tetragonal CaPbSn2O6 (P4/mmm); DFT-r2SCAN (remark: doubtful); harmonic average of the effective mass of holes over crystal directions 1.707 m_e
cubic In2Ge2O7, +3.6% biaxial strain in the (001) plane; DFT-r2SCAN (remark: doubtful); harmonic average of the effective mass of holes over crystal directions 1.148 m_e; strain-induced change in total energy 35.30 meV per atom
monoclinic W3MoS4Se4 (Cm), +1.6% biaxial strain in the (100) plane; GFN1-xTB (tight binding); harmonic average of the effective mass of holes over crystal directions 0.681 m_e; strain-induced change in total energy 5.719 meV per atom; average in-plane stress (tensile positive) 3.104 GPa
CsCl-type CsH (Pm-3m), +0.75% shear strain between [110] and [001]; DFT-PBE; harmonic average of the effective mass of holes over crystal directions 0.483 m_e; strain-induced change in total energy 0.012 meV per atom; shear stress component 0.028 GPa
orthorhombic Al4P2AsSb (Pmm2); DFT (LDA) (remark: doubtful); harmonic average of the effective mass of holes over crystal directions 0.359 m_e
monoclinic Sb4GaVO10 (Cm), -2.4% biaxial strain in the (001) plane; DFT (LDA) (remark: doubtful); harmonic average of the effective mass of holes over crystal directions 2.711 m_e
orthorhombic TaNbO5 (Pmc2_1), +1.5% biaxial strain in the (010) plane; RPBE (remark: doubtful); harmonic average of the effective mass of holes over crystal directions 4.828 m_e
orthorhombic Si2GeO6 (C222); DFT-PBE (remark: doubtful); harmonic average of the effective mass of holes over crystal directions 2.801 m_e
orthorhombic SnGeSi2O8 (Immm), at 3 GPa; mBJ; harmonic average of the effective mass of holes over crystal directions 1.557 m_e
monoclinic In2ScAlN4 (Cm), +2% uniaxial strain along [100]; DFT-r2SCAN (remark: doubtful); harmonic average of the effective mass of holes over crystal directions 1.665 m_e
trigonal WMoTe4 (P-3m1); rev-vdW-DF2 (remark: doubtful); harmonic average of the effective mass of holes over crystal directions 0.565 m_e
tetragonal Ga6P5As (P-4m2), -1% uniaxial strain along [100]; revPBE; harmonic average of the effective mass of holes over crystal directions 0.210 m_e
In2O3 (Pbca), +2.25% shear strain between [100] and [001]; DFT-r2SCAN (remark: doubtful); harmonic average of the effective mass of holes over crystal directions 2.485 m_e
monoclinic Ga4P3As (Cm), +3% uniaxial strain along [010]; DFT-PBE; harmonic average of the effective mass of holes over crystal directions 0.161 m_e; strain-induced change in total energy 6.886 meV per atom; tension-positive uniaxial stress 3.455 GPa
GeO, freestanding sheet; DFT (LDA) (remark: doubtful); harmonic average of the effective mass of holes over crystal directions 2.937 m_e
beta-FeP4 (C2/c), -1.5% biaxial strain in the (001) plane; DFT-PBEsol; harmonic average of the effective mass of holes over crystal directions 0.818 m_e; strain-induced change in total energy 8.778 meV per atom; average in-plane stress (tensile positive) -6.733 GPa